When Pt2SbAs (P3m1) is calculated with r²SCAN, the shortest Pt–As distance is 2.44 Å and the shortest Pt–Sb distance is 2.57 Å.

When Pa2OF8 (C2/m) is calculated with r²SCAN, the shortest Pa–F distance is 2.02 Å and the shortest Pa–O distance is 2.07 Å.

When LaCu3Ge (Cmcm) is calculated with r²SCAN, the shortest Cu–Ge distance is 2.43 Å and the shortest La–Ge distance is 3.18 Å.

We ran r²SCAN on Ta3Mn8In (P3m1) and found that its NN Mn–Mn separation is 2.41 Å, its shortest Ta–Mn distance is 2.85 Å and its shortest Mn–In distance is 2.90 Å.

When Hf2Zr3N4 (P-3m1) is calculated with r²SCAN, the shortest Hf–N distance is 2.24 Å and the shortest Zr–N distance is 2.32 Å.

When InNpVCl6 (P-31c) is calculated with r²SCAN+U, the shortest V–Cl distance is 2.51 Å, the shortest Np–Cl distance is 2.76 Å and the shortest In–Cl distance is 3.18 Å.

When V2Ni5Pt5 (C2/m) is calculated with r²SCAN, the NN Ni–Ni separation is 2.54 Å, the shortest V–Ni distance is 2.54 Å and the shortest Ni–Pt distance is 2.56 Å.

When NaYb(CO3)2 (Pmc21) is calculated with r²SCAN, the shortest C–O distance is 1.27 Å, the shortest Na–O distance is 2.23 Å and the shortest Yb–O distance is 2.30 Å.